monoclinic Zr8C4O3 (C2/m, monoclinic) by linear response in r²SCAN => λ 0.54